At the SevenNet-l3i5 (machine-learned potential) level, orthorhombic Co1 Cu1 Ni1 in Imm2 shows an E_form of 0.1 eV/atom.
At the DFT-PBEsol level, orthorhombic Si4 Ta1 V1 in Amm2 shows an E_form of -0.4 eV/atom.
Experiment gives MgAl2O4 (spinel, Fd-3m) a formation enthalpy of -2299.3 kJ/mol, or -3.4044 eV/atom (298 K). At the SCAN level, orthorhombic magnesium aluminate in Cmcm (remark: doubtful: it includes the strain energy of another functional's geometry) shows an E_form of -3.3 eV/atom.
According to RPBE, orthorhombic Mo2 Si4 W1 Zr1 in Pmm2 (remark: doubtful: it includes the strain energy of another functional's geometry) has an E_form of -0.2 eV/atom.
At the DFT-PBE level, orthorhombic Ni1 O1 Sr1 Te1 in Cmcm (remark: doubtful: it includes the strain energy of another functional's geometry) shows an E_form of -1.1 eV/atom.
According to DFT-r2SCAN, laitakarite (Bi₄Se₃) (remark: doubtful: it includes the strain energy of another functional's geometry) has an E_form of -0.3 eV/atom.
According to PET-MAD-S 1.6 (machine-learned potential), monoclinic Mo3 Nb1 Ta1 in Cm has an E_form of -0.1 eV/atom.
At the MACE-MPA-0 (machine-learned potential) level, tetragonal La2 O6 Pb1 Sn1 in P4/mmm shows an E_form of -2.0 eV/atom.